At the DFT-r2SCAN level, BaNiGa (P213) shows a number of 4p electrons per gallium atom in filled states of 2.7 and an occupied Ga 4p band center relative to the Fermi level of -1.86 eV.

At the DFT-r2SCAN level, Pd3AuB (Pm-3m) shows a number of 4d electrons per palladium atom in filled states of 9.2, an occupied Pd 4d band center relative to the Fermi level of -3.08 eV, a number of 5d electrons per gold atom in filled states of 9.8, an occupied Au 5d band center relative to the Fermi level of -3.37 eV, a number of 2p electrons per boron atom in filled states of 2.3 and an occupied B 2p band center relative to the Fermi level of -4.93 eV.

At the DFT-r2SCAN level, ordered Hg0.25Cd0.75O (Pmn21) shows a number of 5d electrons per mercury atom in filled states of 9.9, an occupied Hg 5d band center relative to the Fermi level of -5.11 eV, a number of 4d electrons per cadmium atom in filled states of 9.9, an occupied Cd 4d band center relative to the Fermi level of -6.67 eV, a number of 2p electrons per oxygen atom in filled states of 5.3 and an occupied O 2p band center relative to the Fermi level of -2.20 eV.

At the r2SCAN+U level, Ba2CuIr3O12 (P-1) shows a number of 5p electrons per barium atom in filled states of 5.9, an occupied Ba 5p band center relative to the Fermi level of -11.54 eV, a number of 3d electrons per copper atom in filled states of 9.2, an occupied Cu 3d band center relative to the Fermi level of -3.72 eV, a number of 5d electrons per iridium atom in filled states of 6.2 and an occupied Ir 5d band center relative to the Fermi level of -4.79 eV.

At the DFT-r2SCAN level, Li4GaSbO6 (C2) shows a number of 5p electrons per antimony atom in filled states of 1.1, a VBM-referenced center of mass of the occupied Sb 5p partial DOS of -4.01 eV, a number of 2p electrons per oxygen atom in filled states of 5.1 and a VBM-referenced center of mass of the occupied O 2p partial DOS of -1.80 eV.

According to DFT-r2SCAN, AgSbOS (P21) has a number of 4d electrons per silver atom in filled states of 9.8, a VBM-referenced center of mass of the occupied Ag 4d partial DOS of -4.20 eV, a number of 5s electrons per antimony atom in filled states of 1.6, a VBM-referenced center of mass of the occupied Sb 5s partial DOS of -8.26 eV, a number of 5p electrons per antimony atom in filled states of 1.7 and a VBM-referenced center of mass of the occupied Sb 5p partial DOS of -4.77 eV.

At the DFT-r2SCAN level, Ba2Ag2SeSF2 (P4mm) shows a number of 3p electrons per sulfur atom in filled states of 5.2, a VBM-referenced center of mass of the occupied S 3p partial DOS of -2.28 eV, a number of 2p electrons per fluorine atom in filled states of 5.7 and a VBM-referenced center of mass of the occupied F 2p partial DOS of -4.83 eV.

According to DFT-r2SCAN, LaPdSiN (P4/nmm) has a number of 5d electrons per lanthanum atom in filled states of 1.7, an occupied La 5d band center relative to the Fermi level of -3.17 eV, a number of 4f electrons per lanthanum atom in filled states of 0.2, an occupied La 4f band center relative to the Fermi level of -2.56 eV, a number of 4d electrons per palladium atom in filled states of 9.2 and an occupied Pd 4d band center relative to the Fermi level of -4.22 eV.

According to DFT-r2SCAN, BaCeV2O8 (P-3m1) has a number of 5p electrons per barium atom in filled states of 5.9, a VBM-referenced center of mass of the occupied Ba 5p partial DOS of -10.16 eV, a number of 5d electrons per cerium atom in filled states of 1.3, a VBM-referenced center of mass of the occupied Ce 5d partial DOS of -2.76 eV, a number of 4f electrons per cerium atom in filled states of 0.9 and a VBM-referenced center of mass of the occupied Ce 4f partial DOS of -1.49 eV.

At the DFT-r2SCAN level, PtCu2Au (P4/mmm) shows a number of 5d electrons per platinum atom in filled states of 9.2, an occupied Pt 5d band center relative to the Fermi level of -3.03 eV, a number of 3d electrons per copper atom in filled states of 9.8, an occupied Cu 3d band center relative to the Fermi level of -2.40 eV, a number of 5d electrons per gold atom in filled states of 9.7 and an occupied Au 5d band center relative to the Fermi level of -4.78 eV.

According to r2SCAN+rVV10, RbNaHfTe3 (C2/c) has a number of 4p electrons per rubidium atom in filled states of 6.0, a VBM-referenced center of mass of the occupied Rb 4p partial DOS of -11.24 eV, a number of 5d electrons per hafnium atom in filled states of 2.7, a number of 5s electrons per tellurium atom in filled states of 1.8, a VBM-referenced center of mass of the occupied Te 5s partial DOS of -10.45 eV and a number of 5p electrons per tellurium atom in filled states of 4.8.

At the DFT-r2SCAN level, Ra3Y4O9 (R32) shows a number of 4d electrons per yttrium atom in filled states of 1.3, a VBM-referenced center of mass of the occupied Y 4d partial DOS of -1.77 eV, a number of 2p electrons per oxygen atom in filled states of 5.1 and a VBM-referenced center of mass of the occupied O 2p partial DOS of -1.15 eV.

At the DFT-r2SCAN level, SnP3O9 (P-6c2) shows a number of 2p electrons per oxygen atom in filled states of 4.7 and a VBM-referenced center of mass of the occupied O 2p partial DOS of -5.98 eV.

According to DFT-r2SCAN, Y4ZnN2S (P-6m2) has a number of 3p electrons per sulfur atom in filled states of 4.7 and an occupied S 3p band center relative to the Fermi level of -4.60 eV.

At the DFT-r2SCAN level, La2Pd3PtAl2 (P3m1) shows a number of 5d electrons per lanthanum atom in filled states of 2.0, an occupied La 5d band center relative to the Fermi level of -2.63 eV, a number of 4f electrons per lanthanum atom in filled states of 0.2, an occupied La 4f band center relative to the Fermi level of -2.38 eV, a number of 4d electrons per palladium atom in filled states of 9.3 and an occupied Pd 4d band center relative to the Fermi level of -3.48 eV.

At the DFT-r2SCAN level, YSbO4 (P-1) shows a number of 2p electrons per oxygen atom in filled states of 5.0 and a VBM-referenced center of mass of the occupied O 2p partial DOS of -1.96 eV.

According to r2SCAN+rVV10, Ba6RhI3Br2 (C2/m) has a number of 5p electrons per barium atom in filled states of 6.0, an occupied Ba 5p band center relative to the Fermi level of -14.82 eV, a number of 4d electrons per rhodium atom in filled states of 9.0, an occupied Rh 4d band center relative to the Fermi level of -2.13 eV, a number of 5p electrons per iodine atom in filled states of 5.7 and an occupied I 5p band center relative to the Fermi level of -5.37 eV.

At the r2SCAN+rVV10 level, C3H9NOSi (P21/c) shows a number of 2p electrons per carbon atom in filled states of 2.9, a VBM-referenced center of mass of the occupied C 2p partial DOS of -4.32 eV, a number of 2p electrons per oxygen atom in filled states of 4.6 and a VBM-referenced center of mass of the occupied O 2p partial DOS of -3.67 eV.

At the r2SCAN+rVV10 level, PtAu2F8 (P-1) shows a number of 5d electrons per platinum atom in filled states of 7.3, a VBM-referenced center of mass of the occupied Pt 5d partial DOS of -3.57 eV, a number of 5d electrons per gold atom in filled states of 9.1, a VBM-referenced center of mass of the occupied Au 5d partial DOS of -3.10 eV, a number of 2p electrons per fluorine atom in filled states of 5.5 and a VBM-referenced center of mass of the occupied F 2p partial DOS of -4.05 eV.

According to DFT-r2SCAN, RhPtIn (P63/mmc) has a number of 4d electrons per rhodium atom in filled states of 8.5, an occupied Rh 4d band center relative to the Fermi level of -2.14 eV, a number of 5d electrons per platinum atom in filled states of 9.0, an occupied Pt 5d band center relative to the Fermi level of -2.97 eV, a number of 5s electrons per indium atom in filled states of 1.1 and an occupied In 5s band center relative to the Fermi level of -6.57 eV.

At the DFT-r2SCAN level, Y8As3PS4 (R-3m) shows a number of 4d electrons per yttrium atom in filled states of 2.0, a number of 4s electrons per arsenic atom in filled states of 1.5, an occupied As 4s band center relative to the Fermi level of -11.45 eV, a number of 4p electrons per arsenic atom in filled states of 3.9, an occupied As 4p band center relative to the Fermi level of -3.28 eV and a number of 3p electrons per phosphorus atom in filled states of 4.0.

At the DFT-r2SCAN level, BaPd12Si6 (R-3m) shows a number of 5p electrons per barium atom in filled states of 6.0, an occupied Ba 5p band center relative to the Fermi level of -13.73 eV, a number of 4d electrons per palladium atom in filled states of 9.3, an occupied Pd 4d band center relative to the Fermi level of -3.77 eV, a number of 3p electrons per silicon atom in filled states of 2.8 and an occupied Si 3p band center relative to the Fermi level of -4.32 eV.

According to r2SCAN+rVV10, C12H6N2O2S2 (P21/c) has a number of 2p electrons per nitrogen atom in filled states of 3.7, a VBM-referenced center of mass of the occupied N 2p partial DOS of -6.51 eV, a number of 3p electrons per sulfur atom in filled states of 3.7 and a VBM-referenced center of mass of the occupied S 3p partial DOS of -4.12 eV.

At the r2SCAN+U level, Rb2BiPuO6 (Fm-3m) shows a number of 4p electrons per rubidium atom in filled states of 5.9, a VBM-referenced center of mass of the occupied Rb 4p partial DOS of -9.29 eV, a number of 6s electrons per bismuth atom in filled states of 1.7, a VBM-referenced center of mass of the occupied Bi 6s partial DOS of -8.44 eV, a number of 6p electrons per bismuth atom in filled states of 1.2 and a VBM-referenced center of mass of the occupied Bi 6p partial DOS of -4.06 eV.

At the DFT-r2SCAN level, ZrRhIrSn (I-4m2) shows a number of 4d electrons per zirconium atom in filled states of 3.0, an occupied Zr 4d band center relative to the Fermi level of -3.51 eV, a number of 4d electrons per rhodium atom in filled states of 8.4, an occupied Rh 4d band center relative to the Fermi level of -3.13 eV, a number of 5d electrons per iridium atom in filled states of 8.1 and an occupied Ir 5d band center relative to the Fermi level of -3.39 eV.

At the DFT-r2SCAN level, Ca3Pd2Ge2 (Pbcm) shows a number of 4d electrons per palladium atom in filled states of 9.5, an occupied Pd 4d band center relative to the Fermi level of -3.44 eV, a number of 4s electrons per germanium atom in filled states of 1.6, an occupied Ge 4s band center relative to the Fermi level of -8.53 eV, a number of 4p electrons per germanium atom in filled states of 3.7 and an occupied Ge 4p band center relative to the Fermi level of -2.27 eV.

At the DFT-r2SCAN level, YMgRh4Ga2 (P4/mmm) shows a number of 4d electrons per yttrium atom in filled states of 2.2, an occupied Y 4d band center relative to the Fermi level of -3.07 eV, a number of 4d electrons per rhodium atom in filled states of 8.5, an occupied Rh 4d band center relative to the Fermi level of -2.34 eV, a number of 4s electrons per gallium atom in filled states of 1.2 and an occupied Ga 4s band center relative to the Fermi level of -7.04 eV.

At the DFT-r2SCAN level, Zr5BiP2 (I4/mcm) shows a number of 4d electrons per zirconium atom in filled states of 3.2, an occupied Zr 4d band center relative to the Fermi level of -1.94 eV, a number of 6s electrons per bismuth atom in filled states of 1.5, an occupied Bi 6s band center relative to the Fermi level of -11.80 eV, a number of 6p electrons per bismuth atom in filled states of 3.6 and an occupied Bi 6p band center relative to the Fermi level of -3.50 eV.

At the DFT-r2SCAN level, TaV2Ga (P4/mmm) shows a number of 5d electrons per tantalum atom in filled states of 4.1, an occupied Ta 5d band center relative to the Fermi level of -2.37 eV, a number of 3d electrons per vanadium atom in filled states of 3.9, an occupied V 3d band center relative to the Fermi level of -1.91 eV, a number of 4s electrons per gallium atom in filled states of 1.2 and an occupied Ga 4s band center relative to the Fermi level of -7.16 eV.

According to DFT-r2SCAN, ZrNbRu2Si2 (Pm) has a number of 3p electrons per silicon atom in filled states of 2.8 and an occupied Si 3p band center relative to the Fermi level of -3.81 eV.

At the DFT-r2SCAN level, La2Pt3In4 (Pnma) shows a number of 5d electrons per lanthanum atom in filled states of 2.0, an occupied La 5d band center relative to the Fermi level of -2.73 eV, a number of 4f electrons per lanthanum atom in filled states of 0.2, an occupied La 4f band center relative to the Fermi level of -2.00 eV, a number of 5d electrons per platinum atom in filled states of 9.0 and an occupied Pt 5d band center relative to the Fermi level of -3.30 eV.

At the DFT-r2SCAN level, SrCa2AuN (P4/mmm) shows a number of 5d electrons per gold atom in filled states of 9.9, an occupied Au 5d band center relative to the Fermi level of -4.44 eV, a number of 2p electrons per nitrogen atom in filled states of 4.9 and an occupied N 2p band center relative to the Fermi level of -1.93 eV.